Simulation summary

Calculations on MoTe2 (molybdenum(IV) telluride) (P-6m2) with DFT (r2SCAN) yield a powder d_eff of 12.8 pm/V, a largest nonlinear optical coefficient d with fundamental and second harmonic polarised in the same direction of 18.5 pm/V and a nonlinear optical Miller delta δM of 0.007 pm/V.